6H-ZnS, (10-10)-oriented surface, 7.6 Å film by PBEsol -> ionization potential 5.12 eV [experimental value: ZnS (phase not stated): ionisation energy 7.5 eV]
tetragonal ScAlN2 in P4/mmm, (110)-oriented surface, 6.5 Å film by PET-MAD-S 1.6 (machine-learned potential) -> surface energy 1.28 J/m2
hexagonal CaMgSi in P-6m2, (11-20)-oriented surface, 11.4 Å film by PBEsol -> mean distance to the nearest neighbour 2.793 Å, distance between the film's outermost nuclei 9.872 Å, shortest distance between two atoms 2.587 Å
ReFe3 in P63/mmc, (0001) surface, 8.0 Å film by r2SCAN (remark: doubtful) -> work function 5.17 eV
WS2, neutral S vacancy (VS) in a sheet, 36-atom cell by PBE -> electron affinity 4.29 eV
trigonal CsTlI2 in P-3m1 by PBE -> lattice constant a 5.184 Å, lattice constant c 9.020 Å, density 4.675 g/cm³, mean distance to the nearest neighbour 3.685 Å, mean distance from Tl to its 6 nearest neighbours 3.619 Å
tetragonal Y4P2SeS2 in P-42m by PET-MAD-S 1.6 (machine-learned potential) -> formation energy -1.57 eV/atom
trigonal CoCuSn2 in P-3m1 by PBEsol -> bulk modulus 115 GPa
orthorhombic PdNiSi2 in Pmm2, (110)-oriented surface, 4.6 Å film by PBEsol -> surface energy 1.06 J/m2
orthorhombic WMoN2 in Pmm2, neutral N vacancy (VN) (next to 2 Mo and 4 W), 32-atom cell by PBE -> density of states within about 0.4 eV of the Fermi level 0.446 states/eV per atom
rhombohedral ScSbSe2Te in R3m, 2D sheet, 2 layers by optB88-vdW -> calculated band gap 0.38 eV
hexagonal Ag3Cd in P63/mmc, (0001)-oriented surface, 4.8 Å film by r2SCAN -> work function 4.38 eV
orthorhombic ScAl2InN4 in Cmmm by PBE -> volume 10.6 Å³/atom
3R-MoSe2 in R3m, 2D sheet, 2 layers by LDA (remark: doubtful) -> ionization potential 5.30 eV
tetragonal SrPtGe3 in I4mm, (100)-oriented surface, 4.5 Å film by LDA -> density of states within about 0.2 eV of the Fermi level 0.688 states/eV per atom
HfO2 in Pca21, N substituting for O (3-fold site), 1 in 16 by PBE -> substitution energy 5.22 eV